With BEEF-vdW on rescaled rev-vdW-DF2 geometries, we obtain for a layer of atomic H on the ferromagnetic Co(0001) surface (10.5 H atoms/nm²) (remark: the same calculation in rev-vdW-DF2 missed its lab check on pure metals) an E_ads per H atom (reference ½ H2 gas, exothermic < 0) of -0.31 eV.